## monoclinic PdPtTe₄ (C2/m, #12)
PET-MAD-S 1.6 (machine-learned potential) results
minimum optical phonon frequency ω_min at the Γ point (imaginary modes negative): 62.74 cm-1

## monoclinic AuIn₂Sb₂ (P2/c, #13)
PET-OMAD-S (machine-learned potential) results
minimum optical phonon frequency ω_min at the Γ point (imaginary modes negative): 26.07 cm-1

## monoclinic CoGeNiSi (P2₁/m, #11)
PBEsol results
minimum optical phonon frequency ω_min at the Γ point (imaginary modes negative): 122.3 cm-1

## AgCu2Sn (Cmcm)
PBEsol results
minimum optical phonon frequency ω_min at the Γ point (imaginary modes negative): 25.11 cm-1

## orthorhombic Ga₃In₂Sb₅ (Imm2, #44)
MACE-MPA-0 (machine-learned potential) results
minimum optical phonon frequency ω_min at the Γ point (imaginary modes negative): 39.89 cm-1

## RhAuPb4 (I422)
PET-OMAD-S (machine-learned potential) results
minimum optical phonon frequency ω_min at the Γ point (imaginary modes negative): 41.50 cm-1

## Li2FeCoO4 (C2/m)
MACE-MPA-0 (machine-learned potential) results
minimum optical phonon frequency ω_min at the Γ point (imaginary modes negative): 149.2 cm-1

## monoclinic MgO₆Zn₅ (C2, #5)
MACE-MPA-0 (machine-learned potential) results
minimum optical phonon frequency ω_min at the Γ point (imaginary modes negative): 110.6 cm-1

## rhombohedral CdS₅Zn₄ (R3m, #160)
PBEsol results
minimum optical phonon frequency ω_min at the Γ point (imaginary modes negative): 37.90 cm-1

## monoclinic Cl₂P₂TiZr (Pm, #6)
rVV10 results
minimum optical phonon frequency ω_min at the Γ point (imaginary modes negative): 102.7 cm-1

## monoclinic Ge₂Si₂TaTi (C2, #5)
PET-OMAD-S (machine-learned potential) results
minimum optical phonon frequency ω_min at the Γ point (imaginary modes negative): 132.7 cm-1

## trigonal N₃Sc₂V (P3̄m1, #164)
PET-MAD-S 1.6 (machine-learned potential) results
minimum optical phonon frequency ω_min at the Γ point (imaginary modes negative): 182.2 cm-1

## orthorhombic Hf₃O₈W (Cmmm, #65)
MACE-MPA-0 (machine-learned potential) results
minimum optical phonon frequency ω_min at the Γ point (imaginary modes negative): 87.33 cm-1

## monoclinic O₄TaY (P2₁, #4)
PBEsol results
minimum optical phonon frequency ω_min at the Γ point (imaginary modes negative): 123.8 cm-1
average ε∞: 5.315

## tetragonal BiI₂LaO₂ (P4mm, #99)
PBE+D3(BJ) results
minimum optical phonon frequency ω_min at the Γ point (imaginary modes negative): 37.73 cm-1

## tetragonal HfN₃Ti₂ (I4/mmm, #139)
PBE results
minimum optical phonon frequency ω_min at the Γ point (imaginary modes negative): 157.4 cm-1

## rhombohedral AsIn₅P₄ (R3m, #160)
PET-OMat-S (machine-learned potential) results
minimum optical phonon frequency ω_min at the Γ point (imaginary modes negative): 35.34 cm-1

## CoNiAl (P3m1)
PBE results
minimum optical phonon frequency ω_min at the Γ point (imaginary modes negative): 116.7 cm-1

## orthorhombic CFe₂SiTh (Cmcm, #63)
PBEsol results
minimum optical phonon frequency ω_min at the Γ point (imaginary modes negative): 103.9 cm-1

## rhombohedral AsIn₄NP₂ (R3m, #160)
PBEsol results
minimum optical phonon frequency ω_min at the Γ point (imaginary modes negative): 35.84 cm-1

## orthorhombic C₃Hf₂Ti (Immm, #71)
SevenNet-0 (machine-learned potential) results
minimum optical phonon frequency ω_min at the Γ point (imaginary modes negative): 124.3 cm-1

## orthorhombic BiGaNi₂ (Pmc2₁, #26)
PBEsol results
minimum optical phonon frequency ω_min at the Γ point (imaginary modes negative): 57.51 cm-1

## orthorhombic AlAs₄Ga₄P (Imm2, #44)
MACE-MPA-0 (machine-learned potential) results
minimum optical phonon frequency ω_min at the Γ point (imaginary modes negative): 61.47 cm-1

## rhombohedral AgLi₂ (R3m, #160)
MACE-MPA-0 (machine-learned potential) results
minimum optical phonon frequency ω_min at the Γ point (imaginary modes negative): 124.1 cm-1

## Co2Ag2Al3 (Cm)
SevenNet-l3i5 (machine-learned potential) results
minimum optical phonon frequency ω_min at the Γ point (imaginary modes negative): 69.98 cm-1

## tetragonal CoCuNi (I4mm, #107)
PET-OMat-S (machine-learned potential) results
minimum optical phonon frequency ω_min at the Γ point (imaginary modes negative): 157.8 cm-1

## Hg5SSe2Te2 (R3m)
PBE results
minimum optical phonon frequency ω_min at the Γ point (imaginary modes negative): 15.23 cm-1

## orthorhombic Ge₂IN (Pmn2₁, #31)
rev-vdW-DF2 results
minimum optical phonon frequency ω_min at the Γ point (imaginary modes negative): -37.91 cm-1

## orthorhombic Nb₂Ta (Fmmm, #69)
PET-OMat-S (machine-learned potential) results
minimum optical phonon frequency ω_min at the Γ point (imaginary modes negative): 88.46 cm-1

## ScPdZnAl (F-43m)
PBE results
minimum optical phonon frequency ω_min at the Γ point (imaginary modes negative): 103.7 cm-1

## trigonal AsGaInN (P3m1, #156)
PBE results
minimum optical phonon frequency ω_min at the Γ point (imaginary modes negative): 48.30 cm-1

## rhombohedral Al₃AsGa₂P₄ (R3m, #160)
PET-OMAD-S (machine-learned potential) results
minimum optical phonon frequency ω_min at the Γ point (imaginary modes negative): 48.59 cm-1